DFT results

- O(ads) on the W (110) facet, adsorbate density 10.5 O nm⁻² (6/cell), lowest-energy position of the weakest-bound atom, remaining adsorbates on the surface: rev-vdW-DF2 vertical position of O above the clean surface's outermost atoms 1.28 angstrom, shortest d(O–W) 2.03 angstrom, distance d_O–O to the nearest neighbouring O of the overlayer 2.71 angstrom, net Bader charge of O -1.04 e
- O absorbed interstitially just under the Sc-terminated ScSi(010) surface, axes c < a < b, the most weakly bound atom of an adsorbed layer of 10.3 O atoms/nm² (6 per cell), with the others left on the surface, most stable site up to 2.15 Å deep: rev-vdW-DF2 (remark: a whole plane shifted sideways, so it may depend on the slab's size; metastable, as a structure with another adatom moved lies lower) vertical position of O above the clean surface's outermost atoms -0.64 angstrom, shortest d(O–Si) 1.75 angstrom, shortest d(O–Sc) 2.06 angstrom, distance d_O–O to the nearest neighbouring O of the overlayer 2.46 angstrom, net Bader charge of O -1.47 e